{"formula": "CoPt4", "sg": "I4/mmm", "xc": "r2SCAN with spin-orbit coupling in second variation", "μ_orb of the most magnetic atom (r2SCAN) [μ_B]": 0.074}
{"formula": "Fe2Ni7", "sg": "P-31m", "xc": "r2SCAN with spin-orbit coupling in second variation", "μ_orb of the most magnetic atom (r2SCAN) [μ_B]": 0.050}
{"formula": "rhombohedral CoFe₆Si", "sg": "R-3m", "xc": "r2SCAN with spin-orbit coupling in second variation", "μ_orb of the most magnetic atom (r2SCAN) [μ_B]": 0.040}
{"formula": "FeCo5Ge3", "sg": "P63/mcm", "xc": "r2SCAN with spin-orbit coupling in second variation", "μ_orb of the most magnetic atom (r2SCAN) [μ_B]": 0.034}